Calculated properties

Q: What does RPBE//rev-vdW-DF2 give for *Ru(C2H5)F4 + *H → *RuF4 + *C2H6 on Ru(0001) (remark: only an estimate, as no saddle converged)?
A: The activation barrier from the separately adsorbed reactants is 0.84 eV.

Task: estimate the RPBE//rev-vdW-DF2 result for *C2H4 + *O → *CH2CH + *OH on Mo(321).
Answer: activation barrier from the separately adsorbed reactants 1.30 eV

Task: estimate the optB88-vdW//rev-vdW-DF2 result for *CH2CCHCH + *O → *CHCHCCH + *OH on Rh(111) (remark: the same calculation in rev-vdW-DF2 missed its lab check).
Answer: activation barrier from the separately adsorbed reactants 1.52 eV

Task: estimate the rev-vdW-DF2 result for the reaction Ir(MeCp)(chd)* + H* → Ir(chd)* + MeCpH* on Ir(211) (MeCpH: 1-methylcyclopentadiene, chd: 1,3-cyclohexadiene) (remark: this method missed its lab check; the saddle is only one stage's, and another may be higher; DFT didn't follow the whole path).
Answer: activation barrier from the separately adsorbed reactants 2.18 eV

Q: What does r²SCAN+rVV10//rev-vdW-DF2 give for Ta(NH)Br3_ad + H_ad → Ta(NH)Br2_ad + HBr_ad on TaN(10-11) (ε phase, N-terminated) (remark: the same calculation in rev-vdW-DF2 missed its lab check; the path may rise further; only an estimate, as no saddle converged)?
A: The activation barrier from the separately adsorbed reactants is 4.66 eV.

Task: estimate the optB88-vdW//rev-vdW-DF2 result for the reaction Hf(NH2)I* + H* → Hf(NH2)* + HI* on the Hf/N-terminated HfN(100) surface (remark: the same calculation in rev-vdW-DF2 missed its lab check; the program warned about an electronic state; close to its periodic image, so may depend on the cell's size; freeing the products takes more than this barrier; probably too high; only an estimate, as no saddle converged; a reactant or product has no intact minimum).
Answer: activation barrier from the separately adsorbed reactants 2.81 eV

Task: estimate the optB88-vdW//rev-vdW-DF2 result for the reaction of adsorbed Ti(CH3)Cl3 with adsorbed H to give adsorbed Ti(CH3)Cl2 and adsorbed HCl on Al-terminated γ-TiAl(110) (remark: the same calculation in rev-vdW-DF2 missed its lab check).
Answer: activation barrier from the separately adsorbed reactants 2.28 eV

Q: What does optB88-vdW//rev-vdW-DF2 give for the surface step RuCl4* + H* ⟶ RuCl3* + HCl* on RuAl(100) terminated by Al (remark: the same calculation in rev-vdW-DF2 missed its lab check; only an estimate, as no saddle converged)?
A: The activation barrier from the separately adsorbed reactants is 2.75 eV.